| Formula | Symmetry | Theory | Remark | Result |
|---|---|---|---|---|
| Ag<sub>2</sub>InAsS<sub>4</sub> | P1 | r2SCAN | signs depend on the cell's orientation | piezoelectric coefficient d<sub>31</sub> 39.3 pC/N; piezoelectric coefficient d<sub>32</sub> -34.8 pC/N; piezoelectric coefficient d<sub>33</sub> -3.4 pC/N; piezoelectric coefficient d<sub>34</sub> 49.1 pC/N; piezoelectric coefficient d<sub>35</sub> 80.8 pC/N; piezoelectric coefficient d<sub>36</sub> 29.1 pC/N |
| CaLa3Co2O8 | Cm | r2SCAN+U and HSE06 | signs depend on the cell's orientation | piezoelectric coefficient d<sub>31</sub> -0.1 pC/N; piezoelectric coefficient d<sub>32</sub> -0.1 pC/N; piezoelectric coefficient d<sub>33</sub> -1.3 pC/N; piezoelectric coefficient d<sub>35</sub> 1.3 pC/N |
| AgCrP<sub>2</sub>Se<sub>6</sub> | C2 | r2SCAN+rVV10 and PBEsol+U | signs depend on the cell's orientation | piezoelectric coefficient d<sub>34</sub> 2.2 pC/N; piezoelectric coefficient d<sub>36</sub> 0.0 pC/N |
| GaAsO<sub>4</sub> | C222<sub>1</sub> | r2SCAN | signs depend on the cell's orientation | piezoelectric coefficient d<sub>14</sub> -5.7 pC/N; piezoelectric coefficient d<sub>25</sub> -5.1 pC/N; piezoelectric coefficient d<sub>36</sub> -1.7 pC/N |